First-principles data

Compound	Space group	Functional	Theoretical band gap [eV]
CoRhSrP$_{2}$	I$\bar{4}$m2	DFT-r2SCAN	0.0
KInTe2	I-4m2	vdW-DF3-opt1	0.5